First-principles data

Compound	Symmetry	Theory	Bulk elastic modulus [GPa]
Co3NiSi8	Pm-3m, No. 221	r²SCAN	195